Calculated properties

## ScAgSe2 (space group #19), (010) facet, 9.8 Å thick
optPBE-vdW results
electron affinity (EA): 4.64 eV

## PdAg5 (space group #65), (100) facet, 6.1 Å thick
r²SCAN results
work function Φ: 4.34 eV